First-principles data

With r²SCAN, we obtain for the (111) face of TaRu3 (No. 221) (4.5 Å slab) (remark: doubtful: it includes the strain energy of another functional's geometry) a specific surface energy of 2.43 J/m2.